Simulation summary

Calculations on AgCoIrF6 in P-31c with r2SCAN+U yield a mean onsite force constant of the silver atoms of 57 N/m, a mean onsite force constant of the cobalt atoms of 197 N/m, a mean onsite force constant of the iridium atoms of 620 N/m and a mean onsite force constant of the fluorine atoms of 135 N/m.
With r2SCAN meta-GGA, we obtain for NdNiC2 in Amm2 a highest phonon energy ħω_max of 170 meV.